Computed values

At the LAK on r²SCAN geometries level, an O atom (bonded to 2 In, 1 Ga and 1 Zn; 3.24 Å from the defect) at an O vacancy holding one H (charge +1; as H on metal; the missing O was bonded to 3 In and 1 Zn; nearest metals Zn at 2.0 Å, In at 2.0 Å, In at 2.7 Å, In at 3.1 Å and Ga at 3.3 Å) in a-InGaZnO4 cooled at a rate of 3 × 10¹² K/s (remark: such values missed their lab check; a learned potential made the glass) shows a ¹⁷O quadrupole coupling constant (C_Q) of 1.41 MHz.